DFT results

Q: What does DFT-r2SCAN give for Sr2Hf7O16 (strontium hafnium oxide) in R-3, rhombohedral?
A: The rigidity modulus is 98 GPa and the elastic modulus (E) is 252 GPa.